zinc-blende gallium(III) arsenide, Ga-N pair (Ga_As–N_As), charge 0, spin 1, about Cs symmetry, nucleus: As with 4 Ga at 2.45 to 2.47 Å, 4.02 Å from the atom with the most spin, mean of 2 alike, the higher in isotropic coupling's size of 2 such by r2SCAN on HSE06 geometries (remark: the ground state is unsure; the isotropic part lacks core polarization; in a test radical the isotropic part was over 25% off the all-electron value) → Fermi contact hyperfine constant of ⁷⁵As 27.3 MHz, ⁷⁵As anisotropic hyperfine constant b (A∥ = a + 2b) 9.26 MHz